Computed values

## Fe-Co-Pd-Ni compound Fe3Co3PdNi9 [No. 6], Fe_Ni^× defect (site 6 of 9), relative to the pure elements, supercell of 32 atoms
DFT-HSE06 results
remark: doubtful: it includes the strain energy of another functional's geometry
defect formation energy: 0.35 eV

## Y4SbAsSe2 [P2/m], neutral As-on-Se antisite (site 1 of 2), 32-atom cell, from the pure elements
r²SCAN+SOC results
remark: doubtful: it includes the strain energy of another functional's geometry
defect formation energy: 0.40 eV